Computed values

Q: What does r²SCAN give for I substituting for Br (site 1 of 2) in Na2AgSbBr6 in R3 (1 in 24)?
A: The substitution energy is 0.47 eV.

Task: estimate the PET-OMat-S (machine-learned potential) result for Mo$_{3}$MnGa$_{2}$C$_{2}$ in P3m1.
Answer: bulk modulus K 163 GPa